C5 Nb1 Zr4 in R-3m, no. 166, Va_C^{×} defect by DFT-r2SCAN -> vacancy-induced Δμ_tot 0.00 μ_B
Mn1 Pd3 in P4/mmm, no. 123, Va_Mn^{×} defect by DFT-r2SCAN -> vacancy-induced Δμ_tot 5.07 μ_B
Ag1 Ga1 Hg2 Se4 in I-42m, no. 121, Va_Ag^{×} defect by r2SCAN+rVV10 -> vacancy-induced Δμ_tot 0.00 μ_B
AgAlTe2 in I-42d, neutral Ag vacancy by DFT-r2SCAN -> vacancy-induced Δμ_tot 0.00 μ_B
C14 SrMg2, Va_Sr^{×} defect by DFT-r2SCAN -> vacancy-induced Δμ_tot 0.00 μ_B
Mn3 Nb6 O11 in P-3m1, no. 164, Va_Nb^{×} defect by DFT-r2SCAN -> vacancy-induced Δμ_tot 1 μ_B
Bi1 S3 Sb1 in Pnma, no. 62, Va_S^{×} defect by r2SCAN+rVV10 -> vacancy-induced Δμ_tot 0.00 μ_B
C2 Hf1 Ta1 in P4/mmm, no. 123, Va_C^{×} defect by DFT-r2SCAN -> vacancy-induced Δμ_tot 0.00 μ_B
B1 N2 Ti4 in Cmcm, no. 63, Va_B^{×} defect by DFT-r2SCAN -> vacancy-induced Δμ_tot 0.00 μ_B
Hf1 N6 Ti4 in Cmcm, no. 63, Va_N^{×} defect by DFT-r2SCAN -> vacancy-induced Δμ_tot 0.00 μ_B
Ca4 F10 Mn1 in R-3m, no. 166, Va_Mn^{×} defect by r2SCAN+U -> vacancy-induced Δμ_tot 3 μ_B
Mo1 O2 V1 in R-3m, no. 166, Va_O^{×} defect by DFT-r2SCAN -> vacancy-induced Δμ_tot 0.10 μ_B
Ag2HgSnTeSe3 in P1, neutral Ag vacancy by r2SCAN+rVV10 -> vacancy-induced Δμ_tot 0.00 μ_B
Ga3 La3 Pt8 in C2/m, no. 12, Va_La^{×} defect by DFT-r2SCAN -> vacancy-induced Δμ_tot 0.00 μ_B
Gd3YO6 in R-3, neutral Y vacancy by DFT-r2SCAN -> vacancy-induced Δμ_tot 1 μ_B
Cs2 S4 Zn3 in Ibam, no. 72, Va_Zn^{×} defect by DFT-r2SCAN -> vacancy-induced Δμ_tot 0.00 μ_B
LSO (Lu2SiO5), Va_O^{×} defect by DFT-r2SCAN -> vacancy-induced Δμ_tot 0.00 μ_B
Ba2 Hf1 O4 in I4/mmm, no. 139, Va_O^{×} defect by DFT-r2SCAN -> vacancy-induced Δμ_tot 0.00 μ_B
MgHg4Te5 in I-4, neutral Hg vacancy by r2SCAN+rVV10 -> vacancy-induced Δμ_tot 0.00 μ_B
Cr3 Rh7 in C2/m, no. 12, Va_Rh^{×} defect by DFT-r2SCAN -> vacancy-induced Δμ_tot 1.21 μ_B
Mn1 Ru3 Ti4 in P4/mmm, no. 123, Va_Mn^{×} defect by DFT-r2SCAN -> vacancy-induced Δμ_tot -2.6 μ_B
Ba2 Nb1 O4 in I4/mmm, no. 139, Va_O^{×} defect by DFT-r2SCAN -> vacancy-induced Δμ_tot 0.32 μ_B
Cu1 Te4 Y5 in I4/m, no. 87, Va_Te^{×} defect by DFT-r2SCAN -> vacancy-induced Δμ_tot 0.00 μ_B
Ba3 La1 Mn2 O8 in Amm2, no. 38, Va_O^{×} defect by DFT-r2SCAN -> vacancy-induced Δμ_tot 2 μ_B